Au8GaSi2 (C2/m, No. 12) was studied in r2SCAN, where its mean interband ε″ (800–2500 nm) equals 70.

Mn4GeC2As (P-6m2, No. 187) was studied in r2SCAN, where its mean interband ε″ (800–2500 nm) equals 37.

Within r2SCAN, Pd4Ag4Au5 (I4/m, No. 87) is found to have a mean interband ε″ (800–2500 nm) of 35.

Sc2Mo2Ge2C (C2/m, No. 12) was studied in r2SCAN, where its mean interband ε″ (800–2500 nm) equals 28.

Within r2SCAN, BaAuZnGe2 (I-4m2) is found to have a mean interband ε″ (800–2500 nm) of 17.

Mg2Pd8P (P4/mmm, No. 123) was studied in r2SCAN, where its mean interband ε″ (800–2500 nm) equals 32.

AgSb6Te10 (R-3m, No. 166) was studied in r2SCAN+rVV10, where its mean interband ε″ (800–2500 nm) equals 26.

Within r2SCAN, Hf2PdGe2 (C2/m, No. 12) is found to have a mean interband ε″ (800–2500 nm) of 30.

Hf2MoAl (P4/mmm, No. 123) was studied in r2SCAN, where its mean interband ε″ (800–2500 nm) equals 23.

Ca2Ga2Ge (C2/m) was studied in r2SCAN, where its mean interband ε″ (800–2500 nm) equals 27.

Hf4GaSnN2 (P-6m2, No. 187) was studied in r2SCAN, where its mean interband ε″ (800–2500 nm) equals 30.

Ir3PtCu2B3 (Amm2, No. 38) was studied in r2SCAN, where its mean interband ε″ (800–2500 nm) equals 27.